Formula	Symmetry	Case	Method	Remark	Surface energy σ [J/m^2]
Bi2Sb2S3	R-3m	(0001) surface	r²SCAN+rVV10	-	0.18
Mn(SCN)2	C2/m	(11-2) surface	r²SCAN+rVV10	-	0.23
PtRhMn2 (112)	I4/mmm	-	r²SCAN	-	1.92
GaZnMn2 (100)	I4/mmm	-	r²SCAN	-	1.39
ReTeS (211)	F-43m	-	r²SCAN+rVV10	may be polar	1.05
Cd4Na3SbS8 (210)	P-43m	-	r²SCAN+rVV10	perhaps lowered by a distortion	0.22
SnRhLi (10-10)	P63/mmc	-	r²SCAN	-	0.76
LiCs3Ge4 (001)	Pnma	-	r²SCAN	-	0.21